## Zn₈TeSe₇ in F-43m, no. 216
r2SCAN results
net magnetic moment: 0.0 μB/atom

## FeCo₄ in I4/m, no. 87
r2SCAN results
volume: 11 Å³/atom

## silver tetrafluoroaurate (AgAuF₄) in I4/mcm, no. 140
PBE0 results
electronic permittivity: 2.75
lowest optical vibration at Γ: 44 cm⁻¹
highest vibration at Γ, with the longitudinal shift: 631 cm⁻¹

## zinc-blende MgSe in F-43m
HISS results
calculated band gap by HISS: 4.14 eV
calculated excess of the least direct gap over the band gap by HISS: 0.00 eV
experimental value: band gap = 4.0 eV (zincblende)

## chalcopyrite copper gallium sulfide in I-42d, no. 122
DD-r²SCANH with spin-orbit coupling results
calculated band gap: 2.2 eV
experimental value: band gap = 2.4 eV

## Cu₂Mn₃O₈ in C2/m, no. 12
r2SCAN results
shear modulus: 76 GPa
Young's modulus: 196 GPa

## Cu₂Al₂TeS₃ in C2, no. 5
r2SCAN results
lattice thermal conductivity along a at 300 K by the Boltzmann equation in r2SCAN: 6.31 W/(m K)
lattice thermal conductivity along b at 300 K by the Boltzmann equation in r2SCAN: 5.00 W/(m K)
lattice thermal conductivity along c at 300 K by the Boltzmann equation in r2SCAN: 5.92 W/(m K)
free path beyond which half of the heat is carried at 300 K by the Boltzmann equation in r2SCAN: 165.9 nm
mean lattice thermal conductivity with one isotope of each element at 300 K by the Boltzmann equation in r2SCAN: 5.77 W/(m K)
share of the heat-carrying phonons' scattering that is by four-phonon collisions at 300 K by the Boltzmann equation in r2SCAN: 12.7 %

## h-barium titanate
r2SCAN results
net magnetic moment: 0.0 μB/atom

## W₂AlB₂ in P4/mbm, no. 127, (3 1 0) surface plane
r2SCAN results
work function: 4.5 eV

## KCdGeAs₂ in P-1, no. 2
r²SCAN+rVV10, averaged at 300 K results
mean hole mass: 0.90 mₑ

## CaLaFeSbO₆ in P1, no. 1
r²SCAN+U results
largest atomic moment: 3.43 μB
magnetisation: 0.00 T
lead of parallel spins over the best other order: -9 meV per magnetic atom

## MgCdZn₂Te₄ in I-42m, no. 121
r²SCAN+rVV10 results
lattice thermal conductivity in its best direction at 300 K by the Boltzmann equation in r2SCAN: 6.53 W/(m K)

## AlSi₃C₃N in Pm, no. 6
r2SCAN results
density: 3.23 g/cm³
energy above competing phases: 59 meV/atom
cohesive energy: 6.23 eV/atom

## Ag₂CdSiTe₄ in I-42m, no. 121
r2SCAN results
lattice thermal conductivity in its best direction at 300 K by the Boltzmann equation in r2SCAN: 1.04 W/(m K)

## MgBeSi₂P₄ in I-4, no. 82, temperature: 900, bands: hse06, doping: 19
r²SCAN's bands fitted to HSE06's (with spin-orbit coupling) results
band gap of the bands used, in HSE06 with spin-orbit coupling, negative for an overlap: 1.95 eV

## Ca₃Al₂As₄ in C2/c, no. 15, (1 0 -1) surface plane
r²SCAN+rVV10 results
surface energy: 0.7 J/m2